La2Ga2Al in P4/mbm, No. 127
functional: r2SCAN meta-GGA
mean Bader charge (La): 1.25 e
mean Bader charge (Ga): -1.15 e
mean Bader charge (Al): -0.20 e